crystal; space group; method; remark; result
Pd2Ge3; P6_3/mmc, #194; PET-OMAD-S (machine-learned potential); -; "Voigt–Reuss–Hill shear modulus 19.98 GPa; isotropic Young's modulus in the Voigt–Reuss–Hill (VRH) scheme 56.72 GPa; elastic constant C11 131.9 GPa; elastic constant C12 114.6 GPa; elastic constant C13 95.29 GPa; elastic constant C33 188.6 GPa"
ordered Si0.5Ge0.5; P3m1, #156; PET-OMat-S (machine-learned potential); -; "Voigt–Reuss–Hill shear modulus 53.12 GPa; isotropic Young's modulus in the Voigt–Reuss–Hill (VRH) scheme 128.1 GPa; elastic constant C11 147.8 GPa; elastic constant C12 42.46 GPa; elastic constant C13 27.55 GPa; elastic constant C33 163.6 GPa"
Li3VO4; I4/mmm, #139; PET-OMat-S (machine-learned potential); -; "Voigt–Reuss–Hill shear modulus 76.98 GPa; isotropic Young's modulus in the Voigt–Reuss–Hill (VRH) scheme 180.1 GPa; elastic constant C11 275.8 GPa; elastic constant C12 90.84 GPa; elastic constant C13 53.55 GPa; elastic constant C33 70.37 GPa"
MgAg2SiSe4; I-42m, #121; r2SCAN; -; "Voigt–Reuss–Hill shear modulus 15.11 GPa; isotropic Young's modulus in the Voigt–Reuss–Hill (VRH) scheme 41.49 GPa; elastic constant C11 67.53 GPa; elastic constant C12 48.47 GPa; elastic constant C13 46.88 GPa"
TiMo; C2/m, #12; EAM (force field); -; "Voigt–Reuss–Hill shear modulus 77.12 GPa; isotropic Young's modulus in the Voigt–Reuss–Hill (VRH) scheme 199.0 GPa; Voigt-Reuss-Hill Poisson ratio ν_VRH 0.290; polycrystalline longitudinal elastic wave velocity vl 6.014 km s⁻¹; isotropic aggregate VS 3.269 km s⁻¹; Debye temperature from elastic constants 426.1 K"
RbGdTe2; R-3m; PBEsol; -; "Voigt–Reuss–Hill shear modulus 16.70 GPa; isotropic Young's modulus in the Voigt–Reuss–Hill (VRH) scheme 41.86 GPa; elastic constant C11 51.79 GPa; elastic constant C12 14.06 GPa; elastic constant C13 18.67 GPa; elastic constant C33 48.37 GPa"
V2Si; I4/mmm, #139; PET-OMat-S (machine-learned potential); -; "Voigt–Reuss–Hill shear modulus 81.35 GPa; isotropic Young's modulus in the Voigt–Reuss–Hill (VRH) scheme 213.2 GPa; elastic constant C11 254.3 GPa; elastic constant C12 161.6 GPa; elastic constant C13 126.8 GPa; elastic constant C33 355.4 GPa"
Co2Pt5Ni3; C2/m; EAM (force field); -; "Voigt–Reuss–Hill shear modulus 59.99 GPa; isotropic Young's modulus in the Voigt–Reuss–Hill (VRH) scheme 165.1 GPa; Voigt-Reuss-Hill Poisson ratio ν_VRH 0.376; polycrystalline longitudinal elastic wave velocity vl 4.266 km s⁻¹; isotropic aggregate VS 1.903 km s⁻¹; Debye temperature from elastic constants 273.8 K"
AuCo2Sn2; Pmma, #51; MACE-MPA-0 (machine-learned potential); -; "Voigt–Reuss–Hill shear modulus 48.70 GPa; isotropic Young's modulus in the Voigt–Reuss–Hill (VRH) scheme 129.2 GPa; Voigt-Reuss-Hill Poisson ratio ν_VRH 0.327; polycrystalline longitudinal elastic wave velocity vl 4.152 km s⁻¹; isotropic aggregate VS 2.108 km s⁻¹; Debye temperature from elastic constants 275.0 K"
elpasolite Cs2KInF6; Fm-3m, #225; PET-OMat-S (machine-learned potential); -; "Voigt–Reuss–Hill shear modulus 14.56 GPa; isotropic Young's modulus in the Voigt–Reuss–Hill (VRH) scheme 37.51 GPa; elastic constant C11 58.46 GPa; elastic constant C12 15.11 GPa; elastic constant C44 11.09 GPa; Voigt-Reuss-Hill Poisson ratio ν_VRH 0.288"
Cd2Zn2SSe3; P3m1; PET-OMAD-S (machine-learned potential); -; "Voigt–Reuss–Hill shear modulus 19.99 GPa; isotropic Young's modulus in the Voigt–Reuss–Hill (VRH) scheme 53.76 GPa; elastic constant C11 82.93 GPa; elastic constant C12 44.86 GPa; elastic constant C13 39.14 GPa; elastic constant C33 108.2 GPa"
Co2NiAgAl4; Pmm2; r2SCAN; doubtful; "Voigt–Reuss–Hill shear modulus 61.90 GPa; isotropic Young's modulus in the Voigt–Reuss–Hill (VRH) scheme 163.8 GPa; Voigt-Reuss-Hill Poisson ratio ν_VRH 0.323; polycrystalline longitudinal elastic wave velocity vl 6.079 km s⁻¹; isotropic aggregate VS 3.109 km s⁻¹; Debye temperature from elastic constants 444.2 K"